First-principles data

According to DFT (r2SCAN), Mn4Ta3Zr(2 1 1) (Im-3m) (spin-restricted) has an E_vac − EF of 4.06 eV.
According to DFT (r2SCAN), iron(III) tantalate (Cm) has a bulk modulus B0 of 92 GPa.
At the DFT (r2SCAN) level, CaSnC2O6 (P21/c) shows a formation energy with respect to competing phases of 85 meV/atom.
According to PBEsol+DMFT at 600 K with a fixed double counting, SnFe7 (Im-3m) (double counting: fixed, bands: pbesol, kelvin: 600) has a proportion of states on the magnetic ions at the poorer edge of the DMFT band gap, defined as 0 if the gap is absent or set by a broad band of 0.00 % and a site-averaged persistent magnetic moment μ_Fe in DMFT of 1.83 μB.
According to HSEsol, AuBaP (P63/mmc) has an average volume per atom of 24.8 Å3/atom.
At the DFT (r2SCAN) level, LiNa4H5 (Immm) shows a weight fraction released as H2 in the first step of 3.88 %.
At the r2SCAN+rVV10 level, Sc3BiTe6 (Pm) shows a total magnetic moment per atom of 0.00 μ_B/atom.
According to HSE06 fit to orders, Fe3O2F5 (P21/c) (transition: Néel) has a mean-field T_N from exchange constants fitted to magnetic orderings in HSE06 of 654 K, a HSE06 Weiss constant from a fit to ordered spin states of -762 K, a magnon bandwidth W from a fit to HSE06 energies of magnetic configurations of 81 meV and a spin-wave velocity vsw from exchange constants fitted to magnetic orders in HSE06 of 12.5 km s⁻¹.
At the DFT (r2SCAN) level, Tm4OsTe (Pnma) shows a shear elastic modulus of 32.5 GPa and a tensile modulus of 83 GPa.
At the DFT (r2SCAN) level, Ba3Ca2(BO3)3Cl (C2221) shows a shear elastic modulus of 25 GPa and a tensile modulus of 68 GPa.
At the r2SCAN+U level, MoMn2MgO6 (Ibca) shows a maximum local magnetic moment of 4.08 μB, a saturation magnetization of 0.00 T and an energy change from FM to the most stable non-FM ordering of -3 meV per magnetic atom.
According to DFT (r2SCAN), Li7Mn4Te8 (P3m1) has a shear elastic modulus of 13 GPa and a tensile modulus of 36 GPa.
According to DFT (r2SCAN), Al5O3N3 (Pmm2) has a calculated density of 3.01 g cm⁻³, a formation energy with respect to competing phases of 117 meV/atom and an atomization energy per atom of 5.99 eV per atom.
At the r2SCAN+rVV10 level, YC (I4/mmm) shows an average volume per atom of 17.6 Å3/atom.
According to DFT (r2SCAN), TiHfYLa2LiO9(0 0 1) (P-1) has a γ_surf of 1.25 J/m².
According to DFT (r2SCAN), RuScCaSrO6 (P21) has a formation energy per atom of -2.76 eV per atom.
Experimentally, NiSi (orthorhombic, Pnma) has a density of 5.92 g/cm³ (theoretical density). At the DFT (r2SCAN) level, NiSi (C2/m) shows a calculated density of 6.08 g cm⁻³, a formation energy with respect to competing phases of 28 meV/atom, an atomization energy per atom of 5.11 eV per atom and a Fermi-level density of states of 0.29 per eV per atom.
At the r2SCAN+U level, In3Ni2NaO7 (R-3m) shows a calculated density of 5.38 g cm⁻³ and a Fermi-level density of states of 0.023 per eV per atom.
At the r2SCAN+rVV10 level, Nb2ZnTe4 (F-43m) shows a formation energy per atom of -0.39 eV per atom.
According to r2SCAN+U, Fe3SrCsO6 (Pca21) has a shear elastic modulus of 23 GPa and a tensile modulus of 61 GPa.
At the DFT (r2SCAN) level, NaNi3Al4O12 (C2/m) (remark: the magnetic order is undecided) shows a total magnetic moment per atom of 0.05 μ_B/atom.
At the r2SCAN+D4 level, BiSb (R-3m) shows a bulk modulus B0 of 28 GPa.
At the hybrid DFT (HSE06) level, RuBiO4 (Pna21) shows a theoretical bandgap of 1.39 eV.
At the HSE06+D3 level, MnGeTeO6 (P321) shows a total magnetic moment per atom of 0.00 μ_B/atom.
According to the learned potential PET-MAD, at its own relaxed structure and not DFT's, beryllium diphosphide (P42/ncm) has a MLIP-relaxed volume of 16.53 Å3/atom, a MLFF-predicted E_form after MLFF relaxation of -0.199 eV per atom and a machine-learned force field energy above the hull of competing phases at MLFF-optimised geometries of 201 meV/atom.
At the r2SCAN+rVV10 level, YHfSnN3 (C2/m) shows a total magnetic moment per atom of 0.00 μ_B/atom.
According to G₀W₀@HSE06 with spin-orbit coupling, Sn4TeS3 (Pm-3m) (start: HSE06) has a classification margin from one-shot GW of 0.42 eV.
According to r2SCAN's bands and phonons, by Fröhlich's formula, chalcopyrite silver aluminum telluride has a dimensionless Fröhlich carrier–phonon coupling (greater of αe and αh, r²SCAN phonons) of 0.4.
At the r2SCAN+rVV10 level, Mg5P2Te2 (P21/m) shows a theoretical Eg (direct) of 1.85 eV.
At the r2SCAN+U level, Mo5O14 (P2/m) shows an average volume per atom of 15.0 Å3/atom.
According to spin-polarised G₀W₀@HSE06 (with r2SCAN+U's spin-orbit coupling added), VFeO3 (R-3) (start: HSE06) has a SOC-corrected G₀W₀ bandgap (HSE06 starting point) of 1.64 eV, a conduction band edge spin splitting (HSE06+G0W0 with SOC) of 1.93 eV and an offset of the lowest unoccupied d level above the conduction band edge from HSE06-based G₀W₀ including spin-orbit coupling of 0.00 eV.
According to DFT (r2SCAN), PtYGe (I41md) has a shear elastic modulus of 36 GPa and a tensile modulus of 99 GPa.